First-principles data

- CaAl2ZrO6 (R32): RPA@r2SCAN formation energy -3.37 eV per atom
- ZrAgSn (I4/mmm): MACE-MPA-0 (machine-learned potential) volume 21.6 Å³ per atom
- Mo4Ir (I4/m): r2SCAN meta-GGA elastic constant C33 328.8 GPa, elastic constant C44 109.3 GPa, Poisson's ratio (Hill average) 0.365, longitudinal speed of sound in a polycrystal 5.656 km/s, transverse speed of sound in a polycrystal 2.610 km/s, elastic Debye temperature 351.9 K
- ordered Hf0.8Zr0.2S1.6Te0.4 (P3m1): r2SCAN+rVV10 bulk modulus 34 GPa
- IrAl7 (Fm-3m): r2SCAN meta-GGA density 5.289 g/cm³, mean distance to the nearest neighbour 2.765 Å, lattice constant a 7.822 Å, mean distance from the Al site to its 12 nearest neighbours 2.765 Å
- VTaSiC3 (P3m1): HSE06 hybrid DFT computed band gap 0.00 eV
- ordered CuInTe1.5S0.5 (C2), +1.6% uniaxial strain parallel to [001]: r2SCAN meta-GGA volume 27.9 Å³ per atom
- V2TiZr2N5 (R3m): GGA-PBEsol density of states within about 0.2 eV of the Fermi level 0.500 states/eV per atom
- Ni6Cu2Zn (Fmmm): PBEsol+DMFT computed band gap 0.00 eV
- MnFePtNi9 (P4mm): GGA-PBEsol magnetic moment 0.97 μB per atom
- LuPd4 (I4/m): PET-OMAD-S (machine-learned potential) (remark: without LO-TO splitting) highest zone-center phonon 175 cm⁻¹
- CaTaNbRu3 (I4/mmm): PET-OMat-S (machine-learned potential) volume 17.5 Å³ per atom